compound, symmetry, functional, computed least direct gap with spin-orbit coupling [eV]
GeTeBr, C2/m, r²SCAN+rVV10, 1.18
LuK3Sb2O6, P-3m1, DFT (r2SCAN), 3.40